{"compound": "an antiparallel bilayer of boron phosphide on WS2 with its upper layer shifted 5/12 of the cell's long diagonal from AbA Ac stacking", "system": "sites lettered from the bottom, anions in capitals, strained to a common lattice, AbA Ba is at 1/3", "method": "r2SCAN+rVV10", "remark": "not checked against measurements", "energy relative to AbA Ba stacking [meV per unit cell]": 0.08, "vdW gap d_vdW (atomic plane to atomic plane) [angstrom]": 3.560, "ΔV (top vacuum − bottom vacuum) [mV]": 80.9}